First-principles data

When a Ga atom (neighbours O at 1.82, 1.84 and 1.91 Å; H at 1.60 Å; nearest metal Ga at 2.68 Å; 1.6 Å from the defect) at an O vacancy with two H 3.4 and 5.8 Å away (charge +2; as one H on metal and a hydroxyl; the missing O was bonded to 2 Ga and 1 Zn; the metals nearest to the vacant site are Ga at 1.7 Å, Ga at 2.0 Å, Zn at 2.2 Å, Ga at 3.3 Å and Zn at 3.4 Å) in amorphous Ga-Zn-O with Ga:Zn = 2:1 is calculated with r2SCAN (remark: not checked against measurements; a learned potential made the glass; includes a lasting rearrangement of the glass; without the cell's charged background, about 0.2 eV higher per unit of positive charge; with the core hole its sign may differ), the initial-state Ga 1s binding-energy shift (relative to its element's mean in the defect-free film) is 0.25 eV and the initial-state Ga 1s binding-energy shift (relative to the same atom without the defect) is -0.17 eV.